With r2SCAN+rVV10, we obtain for Pd5 cluster on Pt(111) (lowest heaped or upright form) (remark: the program warned about an electronic state) a smallest Pd-Pd separation within the cluster of 2.60 Å, a d_min to surface Pt of 2.59 Å, a net atomic charge summed over the cluster, Bader method of 0.34 e, a Σm_Hirshfeld over the cluster atoms (spin only) of 0.0 Bohr magnetons and a cluster/support interaction energy with the isolated cluster kept at its adsorbed geometry (positive for attraction) of 9.83 eV.